DFT results

RPBE on r2SCAN geometries run on Cl/Si(100)-(2×1) (two Cl per dimer, one on each atom), one impact of a neutral 35 eV Ar atom, incident along the normal, aimed at a point 0.1 Å from the highest Si atom, on a line that passes 0.75 Å from Cl 1.9 Å above the top and 0.10 Å from Si at the top, slab at 0 K (remark: not checked against measurements; one trajectory, not a mean) finished: lasting change in total energy on going from the undisturbed target and free incident particle to the relaxed target plus any departed particles at rest = 4.68 eV
r2SCAN+rVV10 on r2SCAN geometries run on clean W(100), one impact of a neutral 15 eV He atom, incident along the normal, on a line that passes 1.21 Å from W at the top and 1.58 Å from W at the top, slab at 0 K (remark: not checked against measurements; one trajectory, not a mean; too near zero to tell its sign) finished: lasting change in total energy on going from the undisturbed target and free incident particle to the relaxed target plus any departed particles at rest = 0.00 eV
PBEsol on r2SCAN geometries run on HfO₂(-111) (monoclinic, clean surface), one impact of a neutral 15 eV Ar atom, incident along the normal, aimed at a point 0.1 Å from the highest atom, which is O, on a line that passes 0.10 Å from O at the top and 1.82 Å from Hf 0.9 Å below the top, slab at 0 K (remark: not checked against measurements; one trajectory, not a mean) finished: lasting change in total energy on going from the undisturbed target and free incident particle to the relaxed target plus any departed particles at rest = 1.74 eV
PBEsol on r2SCAN geometries run on clean Si₀.₅Ge₀.₅(100) with the p(2×2) buckled-dimer reconstruction, one impact of a neutral 25 eV Ar atom, incident along the normal, on a line that passes 0.80 Å from Ge at the top and 1.81 Å from Ge 1.5 Å below the top, slab at 0 K (remark: not checked against measurements; a longer run might end differently; one trajectory, not a mean) finished: lasting change in total energy on going from the undisturbed target and free incident particle to the relaxed target plus any departed particles at rest = 1.22 eV
RPBE on r2SCAN geometries run on rearranged form of amorphous SiO2 with F, one impact of a neutral 25 eV Ar atom, incident along the normal, on a line that passes 0.56 Å from F 1.4 Å below the top and 0.92 Å from Si 2.3 Å below the top, slab at 0 K (remark: not checked against measurements; one trajectory, not a mean; a learned potential made the glass) finished: lasting change in total energy on going from the undisturbed target and free incident particle to the relaxed target plus any departed particles at rest = 3.48 eV
RPBE on r2SCAN geometries run on rearranged form of amorphous Si3N4 with NH2 and NH, one impact of a neutral 25 eV Ar atom, incident along the normal, aimed at a point 0.1 Å from the highest Si atom, on a line that passes 0.60 Å from H 0.7 Å above the top and 0.66 Å from N at the top, slab at 0 K (remark: not checked against measurements; a longer run might end differently; one trajectory, not a mean; a learned potential made the glass) finished: lasting change in total energy on going from the undisturbed target and free incident particle to the relaxed target plus any departed particles at rest = 3.13 eV
PBEsol on r2SCAN geometries run on monolayer of MoS2, one impact of a neutral 50 eV Ar atom, incident along the normal, aimed at a point 0.1 Å from the highest atom, which is S, on a line that passes 0.10 Å from S at the top and 1.73 Å from Mo 1.6 Å below the top, slab at 0 K (remark: not checked against measurements; one trajectory, not a mean) finished: lasting change in total energy on going from the undisturbed target and free incident particle to the relaxed target plus any departed particles at rest = 6.39 eV
RPBE on r2SCAN geometries run on free monolayer of h-BN, one impact of a neutral 75 eV Ar atom, incident along the normal, aimed at a point 0.1 Å from the highest B atom, on a line that passes 0.10 Å from B at the top and 1.38 Å from N at the top, slab at 0 K (remark: not checked against measurements; one trajectory, not a mean) finished: lasting change in total energy on going from the undisturbed target and free incident particle to the relaxed target plus any departed particles at rest = 15.60 eV